- amorphous form of InGaZnO4, Zn atom (neighbours O at 1.90, 1.96, 2.02 and 2.14 Å; nearest metal In at 2.82 Å; 1.96 Å from the defect) at an O vacancy (charge +2; the missing O was bonded to 1 In and 3 Zn; nearest metals Zn at 2.0 Å, In at 2.2 Å, Zn at 2.4 Å, Zn at 2.7 Å and Zn at 3.3 Å): LAK ΔSCF on r2SCAN geometries (remark: not checked against measurements; a learned potential made the glass; includes a lasting rearrangement of the glass; without the cell's charged background, about 0.2 eV higher per unit of positive charge) Zn 2p BE shift vs. mean Zn BE of the defect-free film 0.33 eV